DFT results

Formula, Case, Functional, Remark, Result
the aqueous cleavage of the Hf-O bond of Hf(OH)3-OHf(OH)3 (a cluster model of HfO2) by H3PO4, "2 further explicit waters, etchant at 1 mol/L, a path on which the metal first binds the new group", PBE0-D3(BJ)/SMD//B3LYP-D4, "this method missed its lab check; includes the metal's uptake of water; the metal may hold too few waters; forms with a further bridge, which can be much lower, were left out", "Gibbs energy of the fourth intermediate relative to the separated reactants, with the bond whole and a new group other than water on the metal, 25 °C -131.9 kJ/mol; ΔG of TS5 (Hf–O cleavage) vs. separated reactants at 25 °C -87.6 kJ/mol; ΔG(separated reactants → product complex) at 25 °C -95.3 kJ/mol"
aqueous-phase oxidation of Ge(OH)F2-SiH3 (a model cluster for SiGe) with H2O2 at the Ge-Si bond, "3 further explicit waters, etchant at 1 mol/L, multistep oxidation", LC-ωPBE-D3(BJ)/SMD//B3LYP-D4, this method missed its lab check, "Gibbs energy of the fourth intermediate relative to the separated reactants (with the bond broken and nothing in its place, 25 °C) -20.6 kJ/mol; Gibbs energy of the fifth transition state relative to the separated reactants (Ge-O forms, O-O breaks and 3 H transfers, 25 °C) 87.0 kJ/mol; ΔG(separated reactants → product complex) at 25 °C -425.1 kJ/mol"
wet-chemical oxidation of the Ge-Si bond in SiGe (Ge(SiH3)2(OH)-SiH3 cluster) by F⁻-containing aqueous H2O2, "3 further explicit waters, etchant at 1 mol/L, its parts already together, multistep oxidation", r2SCAN-D4/SMD//B3LYP-D4, this method missed its lab check, "Gibbs energy of the fourth intermediate relative to the separated reactants (with the bond broken and nothing in its place, 25 °C) 35.0 kJ/mol; Gibbs energy of the fifth transition state relative to the separated reactants (Ge-O forms, O-O breaks and 3 H transfers, 25 °C) 41.9 kJ/mol; ΔG(separated reactants → product complex) at 25 °C -417.5 kJ/mol"